Q: What does DFT-r2SCAN give for Al on Si's site next to S on O's site in alpha-quartz SiO2 (P3221) (remark: Al_Si–S_O(+3) may not be converged)?
A: The (+3/+2) level relative to the valence band maximum is -0.62 eV.

Task: estimate the r2SCAN with HSE06 band edges result for Cl on S's site in rock-salt CdS (Fm-3m) (remark: Its formation energy is below zero at every Fermi level, so either the crystal takes up this defect in bulk, or a competing phase that would limit it isn't listed).
Answer: (+1/0) level relative to the valence band maximum 1.23 eV and (+1/0) level's depth below the conduction band minimum 0.00 eV
Experiment gives CdS (P63mc) a defect level below the conduction band of 0.03 eV (single crystal, for Cl, donor) and a defect level below the conduction band of 32.7 meV (for Cl, donor, S site).

Task: estimate the DFT-HSE06 result for B$_\text{Al}$ in aluminium nitride.
Answer: (+1/0) level relative to the valence band maximum 0.54 eV and (+1/0) level's depth below the conduction band minimum 5.06 eV

Q: What does DFT-r2SCAN give for a random alloy of Hf0.5Sc0.5B2 (P6/mmm)?
A: The enthalpy of formation is -1.00 eV atom⁻¹.

Task: estimate the r2SCAN with HSE06 band edges result for V$_\text{Cu}$ in ordered CuAlSe$_{1.5}$S$_{0.5}$ (C2).
Answer: (0/-1) level relative to the valence band maximum 0.12 eV and (0/-1) level's depth below the conduction band minimum 2.34 eV

Task: estimate the DFT-r2SCAN result for Ba2 O6 Te1 Zn1 (100) (Fm$\bar{3}$m) (terminated by a half layer of Ba, with O beneath, from the bulk band edges).
Answer: ionization energy 4.28 eV

Task: estimate the r2SCAN+rVV10 result for delta-germanium disulphide (110) (S-terminated, with Ge beneath).
Answer: S surface-atom displacement along the outward normal, referenced to the slab center -0.02 Å

Task: estimate the r2SCAN with HSE06 band edges result for V$_\text{O}$ in Nb2 O14 S3 (Pna2$_1$) (site 4a at 0.12 0.65 0.23).
Answer: zero-phonon line for hole capture in charge state +1 2.59 eV, Franck–Condon relaxation energy on hole trapping by the +1 charge state 1.08 eV, ⟨ħω⟩ (h⁺ capture, initial q = +1) 106 meV, Huang–Rhys factor S (lower bound, hole capture, q = +1) 10.2, classical barrier for nonradiative hole capture in charge state +1 0.53 eV and photoluminescence peak energy for radiative recombination of a valence-band hole with the defect in charge state +1 1.51 eV

Task: estimate the DFT-r2SCAN result for a vacancy of Sn next to interstitial H in rutile SnO2 (P42/mnm) (remark: the host may rearrange around v_Sn–H_i(0); v_Sn–H_i can rearrange into a lower defect).
Answer: metastable (0/-1) level relative to the valence band maximum 0.94 eV

Q: What does r2SCAN+rVV10 give for Ru1 Se4 Ta1 (001) (Pmn2$_1$) (terminated by 2 Se, with 2 Se and Ta$_2$Ru$_2$ beneath)?
A: The work function Φ is 5.40 eV.

Q: What does r2SCAN+rVV10 with HSE06 band edges give for As$_\text{Sb}$ in As1 Sb1 Se3 (Pnma) (in the growth that favours it most)?
A: The defect formation energy at the valence band maximum (q = 0) is 0.06 eV and the defect formation energy at the valence band maximum (q = -2) is 2.80 eV.

Task: estimate the DFT-r2SCAN result for Au2 Ce1 In1 (100) (Fm$\bar{3}$m) (terminated by 2 Au, with CeIn beneath and, on the other side, CeIn-terminated, with 2 Au beneath).
Answer: mean E$_{surf}$ 1.11 J m-2 and isotropic part of the mean tensile surface stress 0.9 N/m

Q: What does r2SCAN+rVV10 give for NpHIBr (R3m)?
A: The exfoliation energy is 14.2 meV Å⁻², the energy of exfoliation is 50 meV per atom and the vacuum potential jump across the isolated layer is 0.26 eV.

Task: estimate the DFT-r2SCAN result for the dilute limit of In doping in platinum (remark: it replaces Pt).
Answer: solution enthalpy referenced to the pure solute element -1.60 eV, solution energy at the solubility limit 0.13 eV, solute relaxation volume 3.4 Å³ per solute atom and E$_{bind}$ of the solute with its most strongly bound neighboring vacancy 0.08 eV

Task: estimate the DFT-r2SCAN result for Be2 Mg1 N2 (10$\bar{1}$2) (P$\bar{3}$m1) (N-terminated, with Be beneath).
Answer: N surface-atom displacement along the outward normal, referenced to the slab center -0.10 Å

Q: What does r2SCAN+rVV10 with HSE06 band edges give for S$_\text{i}$ in ordered CdTe$_{0.2}$S$_{0.8}$ (I$\bar{4}$m2)?
A: The photoluminescence linewidth at 300 K for recombination of a conduction-band electron with the defect in charge state +1 is 0.36 eV.

Task: estimate the r2SCAN with HSE06 band edges result for Mg on Sb's site in Sb2(SO4)3 (P21/c) (site 4e at 0.35 0.06 0.78) (remark: further charges may be stable).
Answer: (0/-1) level relative to the valence band maximum 1.51 eV and (0/-1) level's depth below the conduction band minimum 4.07 eV

Task: estimate the DFT-HSE06 result for the F$_\text{i}$-Mg$_\text{Hf}$ associate in monoclinic hafnium(IV) oxide (P2$_1$/c) (remark: Mg_Hf–F_i can rearrange into a lower defect; F_i can rearrange into a lower defect).
Answer: association energy (Fermi energy at mid-gap, energy released on pairing) -0.06 eV and association energy (Fermi energy at the conduction band edge, energy released on pairing) -0.06 eV

Task: estimate the r2SCAN+U result for a chemically disordered alloy of Bi$_2$FeAl$_3$O$_9$ (Pbam).
Answer: enthalpy of formation -2.45 eV atom⁻¹

Task: estimate the DFT-r2SCAN result for the (111) surface of Ru2MnSn (Fm-3m) (ending in Ru over Sn and, on the other side, ending in Mn over Ru).
Answer: mean E$_{surf}$ 2.43 J m-2 and isotropic part of the mean tensile surface stress 0.3 N/m

Task: estimate the DFT-r2SCAN result for Ge2 Ir3 La1 (10$\bar{1}$0) (P6/mmm) (terminated by a half layer of LaIr, with Ge beneath).
Answer: La surface-atom displacement along the outward normal, referenced to the slab center -0.37 Å and Ir surface-atom displacement along the outward normal, referenced to the slab center -0.30 Å

Q: What does DFT-r2SCAN give for Al4 Y5 (100) (C2/m) (Y-terminated, with Al beneath)?
A: The work function Φ is 2.66 eV.

Task: estimate the DFT-r2SCAN result for Si on Ga's site next to interstitial H in β-Ga2O3 (C2/m).
Answer: (+2/0) level relative to the valence band maximum 3.07 eV

Task: estimate the r2SCAN with HSE06 band edges result for Rb$_\text{Th}$ in Mo4 O16 Rb4 Th1 (C2/c).
Answer: number of unpaired electrons (q = +1) 0.00, number of unpaired electrons (q = 0) 1, number of unpaired electrons (q = -1) 0.00, number of unpaired electrons (q = -2) 1 and number of unpaired electrons (q = -3) 0.00

Q: What does DFT-r2SCAN give for T′-phase neodymium copper oxide (103) (terminated by a half layer of O, with O and Nd beneath) (remark: 4f moments left out)?
A: The local magnetic moment of the topmost Cu atoms is 0.44 μB.

Task: estimate the DFT-HSE06 result for hafnium(IV) sulfide (100) (P2$_1$/m) (terminated by 2 S, with Hf beneath, from the bulk band edges).
Answer: CBM depth below vacuum 4.52 eV

Q: What does r2SCAN+rVV10 with HSE06 band edges give for C$_\text{O}$ in O7 S1 Te2 (Pmn2$_1$) (site 2a at 0 0.36 0.78) (remark: The perfect crystal gains by a distortion that a defect or a carrier set off in another calculation, so it is probably unstable at 0 K, and these numbers are for the undistorted form)?
A: The ZPL (e⁻ capture at q = 0) is 2.27 eV, the Franck–Condon shift for electron capture at charge 0 is 2.03 eV, the mean phonon energy E$_{ph}$ for capture of an electron by the 0 charge state is 60 meV and the classical NMP barrier (e⁻ capture, initial charge state 0) is 0.01 eV.

Q: What does DFT-r2SCAN give for the (101) surface of BaIrIn4 (Pmma) (ending in Ba over In)?
A: The work function Φ is 2.99 eV.

Q: What does DFT-r2SCAN give for CuAu-ordered In$_{0.5}$Ga$_{0.5}$P (112) (P$\bar{4}$m2) (P-terminated, with InGa beneath, from the bulk band edges)?
A: The ionization energy is 5.35 eV.

Q: What does DFT-r2SCAN give for C14 TaCr$_2$ (10$\bar{1}$0) (terminated by a half layer of Cr, with 2 Cr and Ta$_2$Cr beneath)?
A: The specific surface energy is 3.49 J m-2.

Q: What does r2SCAN+rVV10 with HSE06 band edges give for Te$_\text{Pt}$ in Pt1 Se4 Te1 (C2/m) (in the growth that favours it most) (remark: further charges may be stable; Its formation energy is below zero at every Fermi level, so either the crystal takes up this defect in bulk, or a competing phase that would limit it isn't listed)?
A: The defect formation energy at the valence band maximum (q = 0) is -0.13 eV.

Q: What does r2SCAN with HSE06 band edges give for C$_\text{P}$ in Au2 Ba1 P4 (Fddd)?
A: The number of unpaired electrons (q = +1) is 0.00, the number of unpaired electrons (q = 0) is 1 and the number of unpaired electrons (q = -1) is 0.00.